crystal; theory; net moment [μB/atom]
CsCl-type MnRh; PBEsol; 2.03